Computed values

Ba3OS2 [C2/c]; r2SCAN+rVV10 shifted to the HSE06 gap; n(589 nm) for E ⊥ bc: 2.11; refractive index at 589 nm for light polarized along b: 2.12; index of refraction along c at a wavelength of 589 nm: 2.13
Sc2Cu2Sb [P4/mbm]; DFT-r2SCAN; nearest-neighbour Cu–Cu distance: 2.39 Å; nearest-neighbour Cu–Sb distance: 2.70 Å; nearest-neighbour Sc–Cu distance: 2.79 Å
Sc2RuIr [Fm-3m]; DFT-r2SCAN; computed SOC-corrected band gap: 0.00 eV
Ag3Au3Ga2 [Cmcm]; DFT-r2SCAN; imaginary part of the interband dielectric function at 0.5 eV: 132; imaginary part of the interband dielectric function at 0.75 eV: 92; imaginary part of the interband dielectric function at 1 eV: 65; imaginary part of the interband dielectric function at 1.25 eV: 39; imaginary part of the interband dielectric function at 1.5 eV: 24; imaginary part of the interband dielectric function at 2 eV: 10
CaMg8Pd4 [I4/mmm]; DFT-r2SCAN; partial DOS of Ca 3d states at EF per eV and Ca atom: 0.67; partial DOS of Pd 4d states at EF per eV and Pd atom: 0.12
Mg13Ir [C2/m]; DFT-r2SCAN; volume-normalized absorption cross section of a small nanosphere in water (400–700 nm): 10 μm²/μm³; volume-normalized absorption cross section of a small nanosphere in water (700–1350 nm): 2.4 μm²/μm³
BaPrNpO6 [P-31c]; DFT-HSE06 (remark: 4f levels left out); computed smallest valence-to-conduction band separation at the same k-point: 3.20 eV; computed SOC-corrected band gap: 2.83 eV; computed smallest direct gap including spin–orbit coupling (SOC): 2.84 eV
Rb2Pa(PO4)2 [P-3]; DFT-r2SCAN; nearest-neighbour P–O distance: 1.51 Å; nearest-neighbour Pa–O distance: 2.27 Å; nearest-neighbour Rb–O distance: 2.79 Å
RaTe2O6 [Cmcm]; DFT-r2SCAN; number of 5s electrons per tellurium atom in filled states: 1.0; occupied Te 5s band center relative to the valence band maximum: -9.02 eV; number of 5p electrons per tellurium atom in filled states: 1.6; occupied Te 5p band center relative to the valence band maximum: -5.19 eV; number of 2p electrons per oxygen atom in filled states: 5.1; occupied O 2p band center relative to the valence band maximum: -2.84 eV
Cu3GaTe4 [R3m]; r2SCAN+rVV10; nearest-neighbour Cu–Te distance: 2.51 Å; nearest-neighbour Ga–Te distance: 2.57 Å
Pd3Pt4In [I4/mmm]; DFT-r2SCAN; number of 4d electrons per palladium atom in filled states: 9.2; mean energy of the filled palladium 4d states measured from the Fermi level: -2.78 eV; number of 5d electrons per platinum atom in filled states: 9.0; mean energy of the filled platinum 5d states measured from the Fermi level: -3.00 eV; number of 5s electrons per indium atom in filled states: 1.1; mean energy of the filled indium 5s states measured from the Fermi level: -6.75 eV
RaPr2PdO5 [P4/mbm]; r2SCAN shifted to the HSE06 gap; ordinary refractive index at 589 nm: 2.20; index of refraction along c at a wavelength of 589 nm: 2.27